Calculated properties

| compound | system | functional | remark | standard Gibbs energy change at 25 °C [kJ/mol] |
|---|---|---|---|---|
| the aqueous conversion of [Ce(HSO4)(H2O)7]²⁺ (square antiprismatic, doublet, ligand bound by 1 sulfuryl O, protonated at sulfuryl O) to [Ce(HSO4)(H2O)8]²⁺ (tricapped trigonal prismatic, doublet, ligand bound by 1 sulfuryl O, protonated at sulfuryl O) | balanced by liquid water; ligand, in any protonation state: sulfate | PBE0-D3(BJ)/SMD//B3LYP-D4 with no outer waters | not checked against measurements | 6.1 |
| aqueous conversion of [SnCl2(H2O)2] (seesaw, singlet) to [SnCl2(H2O)] (trigonal pyramidal, singlet) | balanced with H2O(l) | PBE0-D3(BJ)/SMD//B3LYP-D4 with no outer waters | not checked against measurements | -3.5 |
| aqueous conversion of [Mn(HO2)(H2O)5]⁺ (octahedral, sextet, ligand bound by 1 O, protonated at O) to [Mn(H2O2)(OH)(H2O)3]⁺ (trigonal bipyramidal, sextet, ligand bound by 1 OH, protonated at O and coordinated O) | balanced by liquid water; ligand, in any protonation state: peroxide | ωB97M-V/SMD//B3LYP-D4 with no outer waters | not checked against measurements | 18.2 |
| aqueous conversion of [Co(C2H3N4)(H2O)5]⁺ (octahedral, quartet, ligand bound by 1 ring N) to [Co(C2H4N4)(OH)(H2O)3]⁺ (square pyramidal, quartet, ligand bound by 1 ring N, protonated at ring N) | balanced by liquid water; ligand, in any protonation state: 3-amino-1,2,4-triazole | LC-ωPBE-D3(BJ)/SMD//B3LYP-D4 with no outer waters | not checked against measurements | -0.3 |